According to DD-PBE0 on HSE06 geometries, substitutional Pt (PtSi) in diamond cubic elemental silicon (space group Fd3̄m) (charge -1, spin 1/2, about C1 symmetry, nucleus: Si with 4 Si at 2.35 to 2.36 Å, 3.73 Å from the atom with the most spin) (remark: not the lowest state that a search found; the ground state is unsure) has an integrated spin magnetization in the atom's Voronoi volume of 0.033 electrons.